[HSE06+SOC] Sb_Ge at the a-Ti0.50(Si,Ge)0.50/Si0.5Ge0.5 contact (plane 4, site 3, 1 Ge + 3 Si neighbours, sample 6): segregation energy from the bulk = -0.594 eV, shift of the electron barrier = -0.707 eV
[r2SCAN (CP2K, on a learned potential's structure)] Sb migration along the Si⁰–Si²⁺–O path at a thick Si(001)/SiO2 interface (model C, entry 30, Si–Si bond length 2.33 Å, Si–O–Si bond angle 141°): formation energy relative to the atom in crystalline Si = 3.07 eV, energy change in the hop = -0.620 eV
[PET-MAD (a learned potential)] Si(001)/SiO2 interface (model A) with Si hopping via O-Si⁴⁺-O around site 7 (θ(Si-O-Si) = 131°, 134°): formation energy relative to the atom in crystalline Si = 4.91 eV, energy change in the hop = -1.47 eV
[PET-MAD (a learned potential, unrelaxed)] S for Ge in the film (site 19, with 7 Ti and 1 Si as neighbours) at a contact of amorphous Ti0.50(Si,Ge)0.50 on Si0.5Ge0.5, wide sample 4: segregation energy from the bulk = -2.33 eV
[LDA (SIESTA, unrelaxed, minimal basis)] a Σ5 twist (100) grain boundary in Cu: specific resistance = 0.1154 fΩ m²
[the mean of r2SCAN and BEEF-vdW] oxygen adsorbed on a Re bilayer on Ta(110) at a strain of -3%: O adsorption energy at 1/4 ML = -4.12 eV, O adsorption energy from 1/4 to 1/2 ML = -3.42 eV, O adsorption energy from 1/2 to 1 ML = -2.85 eV, change in work function at 1/4 ML = -0.06 eV, upright O vibration at 1/4 ML = 509 cm⁻¹, energy of swapping the top two layers under oxygen = 0.00 eV/atom
[PET-MAD (a learned potential)] Si hopping along Si²⁺-S(for O)-Si⁴⁺ at a Si(001)/SiO2 interface, model A (across 19: Si-O-Si 144°): formation energy relative to the atom in crystalline Si = 3.54 eV, energy change in the hop = 0.519 eV
[PET-MAD (a learned potential)] single C jump along O-Si-O (central Si in the +4 oxidation state) at the SiO2-on-Si(001) interface (model A, site no. 19, Si-O-Si bond angles 144° and 155°): formation energy relative to the atom in crystalline Si = 3.86 eV, energy change in the hop = 0.342 eV